DFT results

trigonal CsCaSbCl₆ (space group P312), neutral vacant Cl site (Va_Cl), periodic cell with 27 atoms by AM05 => total magnetic moment per cell 1 μ_B, largest atomic spin magnetic moment 0.737 μ_B
ε-indium monoselenide, Rh-on-In substitution (Rh_In) (site 2 of 2), 1-in-16 replacement by r2SCAN+D3(BJ) (remark: doubtful) => total magnetic moment per cell 0.222 μ_B, largest atomic spin magnetic moment 0.142 μ_B